First-principles data

We ran HSE06+D3(BJ) on a W vacancy near the interface of h-BN on single-layer WSe2 (3.2 Å deep in single-layer WSe2 (interface 2), Se-coordinated site, CN = 6) (remark: one site in one model; includes a wider rearrangement of the stack; the carrier is trapped on other atoms nearby; not converged with the cell's size; this method missed its lab check) and found that its transition level above valence band of h-BN (-1/-2) is 2.75 eV and its transition level below conduction band of h-BN (-1/-2) is 2.78 eV.